Simulation summary

Within SCAN+rVV10, a (10-10)-oriented trigonal Sr2CdO3 surface in P-3m1, #164 (12.3 Å thick) is found to have an electron affinity χ of 2.30 eV. Within hybrid DFT (HSE06), the (11-20) surface of Al3B2As5 in R3m (7.5 Å film) is found to have an electron affinity χ of 4.17 eV. Within DFT (LDA), a (001)-oriented monoclinic Ge2Si surface in P2/m, #10 (hydrogen-terminated film, 9.7 Å thick) is found to have an electron affinity χ of 3.68 eV. a (11-20)-oriented rhombohedral potassium hexafluorophosphate surface in R-3, #148 (7.3 Å thick) was studied in r2SCAN+D3(BJ)-ATM, where its electron affinity χ equals 1.10 eV. Within hybrid DFT (HSE06), the (100) surface of K2TlPO4 in Imm2 (11.3 Å film) is found to have an electron affinity χ of 1.02 eV. Within hybrid DFT (HSE06), a (11-20)-oriented trigonal BaIrSbO6 surface in P312, #149 (8.0 Å thick) (remark: doubtful: the run may have ended in a false, metastable or unconverged electronic or spin state) is found to have an electron affinity χ of 5.57 eV. Within DFT (r2SCAN), a (100)-oriented orthorhombic In3Ga2PSb4 surface in Imm2, #44 (8.8 Å thick) is found to have an electron affinity χ of 3.97 eV. a (110)-oriented orthorhombic ordered Cd0.5Zn0.5S surface in Pmn2_1, #31 (10.2 Å thick) was studied in rev-vdW-DF2, where its electron affinity χ equals 4.24 eV. a (11-20)-oriented hexagonal CaCuSb surface in P6_3/mmc, #194 (4.4 Å thick) was studied in hybrid DFT (HSE06), where its electron affinity χ equals 2.82 eV. Within DFT (PBEsol), a (010)-oriented monoclinic CsCl2 surface in C2/m, #12 (7.1 Å thick) is found to have an electron affinity χ of 3.85 eV. The (101) surface of Ca3Ga2O6 in I4/mmm (7.4 Å film) was studied in DFT (LDA), where its electron affinity χ equals 3.71 eV. Within hybrid DFT (HSE06), the point defect Cl_O (site 2 of 2) in a sheet of CoSb2O3Br2 (1/12 substitution) (remark: not the ground state; doubtful) is found to have an electron affinity χ of 3.94 eV. Within hybrid DFT (HSE06), the (110) surface of wolframite-type ScNbO4 in P2/c (3.7 Å film) is found to have an electron affinity χ of 3.03 eV. Within DFT (r2SCAN), a (001)-oriented orthorhombic BaAg2GeS4 surface in I222, #23 (8.0 Å thick) is found to have an electron affinity χ of 3.32 eV. Within DFT (r2SCAN), the (11-20) surface of Rb2NaIrCl6 in P-3m1 (14.0 Å film) is found to have an electron affinity χ of 3.56 eV. Within DFT (r2SCAN), a (100)-oriented orthorhombic BaMg2O3 surface in Immm, #71 (7.1 Å thick) is found to have an electron affinity χ of 1.46 eV. Within DFT (r2SCAN), a neutral Te vacancy (site 2 of 4) in a sheet of ReTe2 (36-atom cell) (remark: doubtful) is found to have an electron affinity χ of 4.08 eV. a (100)-oriented tetragonal Fr2MoOCl5 surface in I4mm, #107 (7.3 Å thick) was studied in DFT (PBEsol), where its electron affinity χ equals 4.50 eV. a (100)-oriented orthorhombic Ca2PtO4 surface in Pbam, #55 (11.4 Å thick) was studied in DFT (PBEsol), where its electron affinity χ equals 3.69 eV. The (010) surface of LiSeAsS in Cm (13.2 Å film) was studied in optB88-vdW, where its electron affinity χ equals 4.57 eV. Within hybrid DFT (HSE06), a (010)-oriented monoclinic Sr2ZrSnO6 surface in P2_1/c, #14 (8.7 Å thick) is found to have an electron affinity χ of 2.70 eV. Within BEEF-vdW, an isolated sheet of ZrS2Br2 is found to have an electron affinity χ of 4.86 eV. Within DFT (r2SCAN), a (11-20)-oriented rhombohedral zinc selenide surface in R3m, #160 (6.0 Å thick) is found to have an electron affinity χ of 3.40 eV. When ZnSe (F-43m) is measured, the electron affinity is 4.09 eV (approximate value). a (010)-oriented monoclinic Y5ScN6 surface in C2/m, #12 (15.3 Å thick) was studied in r2SCAN+rVV10, where its electron affinity χ equals 2.29 eV. a (100)-oriented monoclinic ordered Sn0.4Ge0.2Si0.4 surface in C2/m, #12 (hydrogen-terminated film, 10.4 Å thick) was studied in HSEsol (remark: doubtful: this k-mesh is coarse for a metal), where its electron affinity χ equals 3.74 eV. Within MS-B86bl, a (110)-oriented monoclinic KAg3Te2 surface in C2/m, #12 (8.6 Å thick) is found to have an electron affinity χ of 2.83 eV. Within DFT (r2SCAN), the (010) surface of Sc2GaAlN4 in C2/m (6.1 Å film) is found to have an electron affinity χ of 2.31 eV. Within r2SCAN+rVV10, a (010)-oriented orthorhombic ordered Sn0.25Si0.75 surface in Imm2, #44 (hydrogen-terminated film, 13.2 Å thick) is found to have an electron affinity χ of 3.93 eV. Within HISS+SOC, a (001)-oriented monoclinic BaCuBSe3 surface in C2/m, #12 (21.2 Å thick) is found to have an electron affinity χ of 3.08 eV. a (11-20)-oriented rhombohedral CaZnPH surface in R-3m, #166 (6.0 Å thick) was studied in DFT (r2SCAN), where its electron affinity χ equals 3.02 eV. Within DFT (r2SCAN), a (010)-oriented monoclinic TiRuO3 surface in P2_1/m, #11 (11.0 Å thick) is found to have an electron affinity χ of 3.85 eV. a (11-20)-oriented rhombohedral Ga3Al2PSb4 surface in R3m, #160 (8.5 Å thick) was studied in HISS+SOC (remark: doubtful: this k-mesh is coarse for a metal), where its electron affinity χ equals 3.86 eV.